Calculated properties

When Be2 C4 Mo2 Zr1 [R-3m, #166] is calculated with r2SCAN meta-GGA, the D_calc is 6.71 g/cm³, the cohesive energy Ec is 6.49 eV per atom and the DOS(EF) is 0.035 per eV per atom.

We ran HSE06+D3 on Cu1 Mn1 O1 Se1 [Pmmn, #59] and found that its D_calc is 6.05 g/cm³.

When B12 Ti7 [Immm, #71] is calculated with r2SCAN meta-GGA, the D_calc is 4.54 g/cm³, the cohesive energy Ec is 6.71 eV per atom and the DOS(EF) is 0.177 per eV per atom.

We ran r2SCAN meta-GGA on PtHfIrO6 [Pmn21] and found that its D_calc is 10.83 g/cm³, its decomposition energy ΔEd (compound minus competing phases) is 25 meV/atom, its cohesive energy Ec is 5.79 eV per atom and its DOS(EF) is 0.16 per eV per atom.

We ran r²SCAN+rVV10 on Au2 Cu1 Se4 Ti1 [Pm, #6] and found that its D_calc is 7.87 g/cm³, its decomposition energy ΔEd (compound minus competing phases) is 44 meV/atom, its cohesive energy Ec is 3.95 eV per atom and its DOS(EF) is 0.15 per eV per atom.

When C3 Fe2 Ge1 Ta2 Ti1 [P4/mmm, #123] is calculated with r2SCAN meta-GGA, the D_calc is 10.17 g/cm³, the cohesive energy Ec is 6.81 eV per atom and the DOS(EF) is 0.356 per eV per atom.

We ran r2SCAN meta-GGA on Ba1 Cr1 Mo1 Te4 [P-1, #2] and found that its D_calc is 6.03 g/cm³, its decomposition energy ΔEd (compound minus competing phases) is 89 meV/atom, its cohesive energy Ec is 3.68 eV per atom and its DOS(EF) is 0.22 per eV per atom.

We ran r²SCAN+U on GaV2O5 [C2/c] and found that its D_calc is 4.40 g/cm³ and its decomposition energy ΔEd (compound minus competing phases) is 112 meV/atom.

We ran r²SCAN+rVV10 on Mg3 P2 Se2 Sn1 [Pmc21, #26] and found that its D_calc is 3.37 g/cm³, its decomposition energy ΔEd (compound minus competing phases) is 17 meV/atom and its cohesive energy Ec is 3.60 eV per atom.

We ran r2SCAN meta-GGA on Cu1 Mn2 [Fmmm, #69] and found that its D_calc is 7.16 g/cm³, its decomposition energy ΔEd (compound minus competing phases) is 105 meV/atom, its cohesive energy Ec is 3.46 eV per atom and its DOS(EF) is 0.48 per eV per atom.

We ran r2SCAN meta-GGA on Ca1 F1 O3 V1 [C2/m, #12] and found that its D_calc is 3.10 g/cm³, its decomposition energy ΔEd (compound minus competing phases) is 55 meV/atom and its cohesive energy Ec is 5.81 eV per atom.

We ran r2SCAN meta-GGA on ZrTiN2 [P4/mmm] and found that its D_calc is 6.35 g/cm³, its decomposition energy ΔEd (compound minus competing phases) is 87 meV/atom, its cohesive energy Ec is 6.85 eV per atom and its DOS(EF) is 0.41 per eV per atom.

When Ba3 O4 [Cmcm, #63] is calculated with r2SCAN meta-GGA, the D_calc is 5.67 g/cm³, the decomposition energy ΔEd (compound minus competing phases) is 61 meV/atom and the cohesive energy Ec is 4.91 eV per atom.

We ran r²SCAN+U on AuCrTiMoO6 [P21/c] and found that its D_calc is 6.75 g/cm³, its decomposition energy ΔEd (compound minus competing phases) is 71 meV/atom and its DOS(EF) is 0.05 per eV per atom.

When Au1 Ge1 Nb1 O5 [P21/c, #14] is calculated with r²SCAN+rVV10, the D_calc is 6.94 g/cm³, the decomposition energy ΔEd (compound minus competing phases) is 80 meV/atom and the cohesive energy Ec is 5.55 eV per atom.

When Ge2 Si1 [P-3m1, #164] is calculated with r2SCAN meta-GGA, the D_calc is 4.40 g/cm³, the decomposition energy ΔEd (compound minus competing phases) is 9 meV/atom and the cohesive energy Ec is 4.13 eV per atom.

We ran r²SCAN+U on Mn3 O8 W2 [C2/c, #15] and found that its D_calc is 6.55 g/cm³ and its decomposition energy ΔEd (compound minus competing phases) is 172 meV/atom.

We ran r²SCAN+U on nickel(II) pyrovanadate [Fdd2, #43] and found that its D_calc is 3.89 g/cm³ and its decomposition energy ΔEd (compound minus competing phases) is 65 meV/atom.

We ran r2SCAN meta-GGA on W3Ni [P4/nmm] and found that its D_calc is 17.40 g/cm³, its decomposition energy ΔEd (compound minus competing phases) is 69 meV/atom, its cohesive energy Ec is 7.09 eV per atom and its DOS(EF) is 0.52 per eV per atom.

When Ba1 Cr2 F12 Mn2 [Pn-3m, #224] is calculated with r2SCAN meta-GGA, the D_calc is 3.71 g/cm³ and the cohesive energy Ec is 4.75 eV per atom.

When Ti2SnO4 [C2/m] is calculated with r²SCAN+U+rVV10, the D_calc is 5.11 g/cm³ and the decomposition energy ΔEd (compound minus competing phases) is 201 meV/atom.

We ran DFT (PBEsol) on Ge1 Pd12 Si5 [P-62m, #189] and found that its D_calc is 9.81 g/cm³, its decomposition energy ΔEd (compound minus competing phases) is 1 meV/atom and its DOS(EF) is 0.18 per eV per atom.

When Mg3O2(TeO3) [P63mc] is calculated with r²SCAN+rVV10, the D_calc is 3.45 g/cm³, the decomposition energy ΔEd (compound minus competing phases) is 303 meV/atom and the cohesive energy Ec is 4.61 eV per atom.

When Ca1 Ir1 La2 O6 [P2/c, #13] is calculated with r2SCAN meta-GGA, the D_calc is 6.55 g/cm³, the decomposition energy ΔEd (compound minus competing phases) is 47 meV/atom and the cohesive energy Ec is 6.17 eV per atom.

When Fe1 Mo1 O6 Y2 [P21/c, #14] is calculated with r²SCAN+U, the D_calc is 5.97 g/cm³ and the decomposition energy ΔEd (compound minus competing phases) is 2 meV/atom.

When In1 N2 Sc2 [Pmmn, #59] (NSP calculation) is calculated with r2SCAN meta-GGA, the D_calc is 5.34 g/cm³, the cohesive energy Ec is 5.72 eV per atom and the DOS(EF) is 0.129 per eV per atom.

We ran r²SCAN+rVV10 on F3 O4 S1 Sb1 [P212121, #19] and found that its D_calc is 3.82 g/cm³, its decomposition energy ΔEd (compound minus competing phases) is -62 meV/atom and its cohesive energy Ec is 4.01 eV per atom.

We ran r2SCAN meta-GGA on CaGa2GeN4 [I-42m] (no spin) and found that its D_calc is 5.14 g/cm³ and its cohesive energy Ec is 4.46 eV per atom.

When In2 Sn1 Te1 [I-42d, #122] is calculated with r2SCAN meta-GGA, the D_calc is 5.40 g/cm³, the decomposition energy ΔEd (compound minus competing phases) is 3 meV/atom, the cohesive energy Ec is 2.82 eV per atom and the DOS(EF) is 0.00 per eV per atom.

We ran r²SCAN+rVV10 on indium(II) sulfide [C2/m, #12] and found that its D_calc is 4.58 g/cm³ and its cohesive energy Ec is 3.49 eV per atom. Experimentally, InS (Pnnm) has a density of 5.18 g/cm³.

We ran r²SCAN+U+rVV10 on Cu4GeO6 [C222] and found that its D_calc is 5.72 g/cm³.

We ran r²SCAN+rVV10 on Fe1 Ge1 Sc1 Se5 [P-1, #2] and found that its D_calc is 4.50 g/cm³, its decomposition energy ΔEd (compound minus competing phases) is 48 meV/atom and its cohesive energy Ec is 4.14 eV per atom.